TaMnSr2O6 in C2/m by r2SCAN+U → DOS effective mass m_d* of the conduction band 1.7 m_0, electron effective density of states (Nc) at 300 K 5.7e+19 cm⁻³, energy offset of the next same-spin conduction band 0.55 eV, effective mass of holes 1.4 m_0, valence-band density-of-states effective mass 2.2 m_0, effective density of states in the valence band at 300 K 8.4e+19 cm⁻³
C8H3Cl2FN2 in P21/c by r2SCAN+rVV10 → DOS effective mass m_d* of the conduction band 14 m_0, electron effective density of states (Nc) at 300 K 1.4e+21 cm⁻³, energy difference between the first and second conduction bands 0.00 eV, effective mass of holes 3.1 m_0, valence-band density-of-states effective mass 5.3 m_0, effective density of states in the valence band at 300 K 3.1e+20 cm⁻³
SrAg(SO4)2 in P-1 by r2SCAN meta-GGA → DOS effective mass m_d* of the conduction band 14 m_0, electron effective density of states (Nc) at 300 K 1.3e+21 cm⁻³, energy offset of the next same-spin conduction band 4.62 eV, effective mass of holes 7.3 m_0, valence-band density-of-states effective mass 7.5 m_0, effective density of states in the valence band at 300 K 5.1e+20 cm⁻³
RhSi3P2 in P1 by r2SCAN meta-GGA → DOS effective mass m_d* of the conduction band 0.54 m_0, electron effective density of states (Nc) at 300 K 9.9e+18 cm⁻³, energy difference between the first and second conduction bands 0.71 eV, effective mass of holes 0.56 m_0, valence-band density-of-states effective mass 0.90 m_0, effective density of states in the valence band at 300 K 2.1e+19 cm⁻³
Ru2O2F3 in C2/c by r2SCAN meta-GGA → DOS effective mass m_d* of the conduction band 5.4 m_0, electron effective density of states (Nc) at 300 K 3.2e+20 cm⁻³, energy offset of the next same-spin conduction band 0.00 eV, effective mass of holes 1.6 m_0, valence-band density-of-states effective mass 3.4 m_0, effective density of states in the valence band at 300 K 1.6e+20 cm⁻³
Ta2UO8 in C2/m by r2SCAN meta-GGA → DOS effective mass m_d* of the conduction band 24 m_0, electron effective density of states (Nc) at 300 K 2.9e+21 cm⁻³, energy difference between the first and second conduction bands 0.19 eV, effective mass of holes 4.2 m_0, valence-band density-of-states effective mass 11 m_0, effective density of states in the valence band at 300 K 9.5e+20 cm⁻³
Ga2Ba2O5 in Imma by r2SCAN meta-GGA → DOS effective mass m_d* of the conduction band 0.24 m_0, electron effective density of states (Nc) at 300 K 3e+18 cm⁻³, energy difference between the first and second conduction bands 2.60 eV, effective mass of holes 2.0 m_0, valence-band density-of-states effective mass 5.8 m_0, effective density of states in the valence band at 300 K 3.5e+20 cm⁻³
NpFr2O3 in Cmc21 by r2SCAN+rVV10 → DOS effective mass m_d* of the conduction band 12 m_0, electron effective density of states (Nc) at 300 K 1e+21 cm⁻³, energy offset of the next same-spin conduction band 0.00 eV, effective mass of holes 6.4 m_0, valence-band density-of-states effective mass 9.2 m_0, effective density of states in the valence band at 300 K 7e+20 cm⁻³